DFT results

r²SCAN molecular dynamics gives one impact of a neutral 25 eV Ar atom on α-cristobalite SiO<sub>2</sub>(101) bearing 2.4 trimethylsiloxy groups and 2.4 OH per nm² (incident along the normal, on a line that passes 1.79 Å from H 0.4 Å above the top and 1.19 Å from H 0.1 Å below the top, slab at 0 K, depths below the host's highest atom, negative above it) (remark: one trajectory, not a mean) a projectile d<sub>NN</sub> (t = 38.1 fs) of 2.31 Å, a projectile d<sub>NN</sub> (t = 44.5 fs) of 2.44 Å, a projectile d<sub>NN</sub> (t = 61.5 fs) of 1.72 Å, a projectile d<sub>NN</sub> (t = 83.7 fs) of 2.14 Å, a projectile d<sub>NN</sub> (t = 158.7 fs) of 2.14 Å and a projectile d<sub>NN</sub> (t = 259.2 fs) of 2.34 Å.